Computed values

Q: What does optPBE-vdW give for Ba2Cu3Se5 in #65?
A: The mean density of states in a window of roughly ±0.2 eV centred on E_F is 0.386 states/eV per atom.

Task: estimate the HSE12s+SOC result for Ba2MgIn3 in #8 (under 0.5 GPa).
Answer: mean density of states in a window of roughly ±0.2 eV centred on E_F 0.445 states/eV per atom

Task: estimate the HSE06 result for hcp magnesium in #194 (uniaxial strain ε = -1.2% along [11-20]).
Answer: mean density of states in a window of roughly ±0.2 eV centred on E_F 0.377 states/eV per atom and Fermi velocity averaged over the Fermi surface 10.15 10⁵ m/s

Task: estimate the PBEsol result for β-ZrSi in Cmcm.
Answer: mean density of states in a window of roughly ±0.2 eV centred on E_F 0.278 states/eV per atom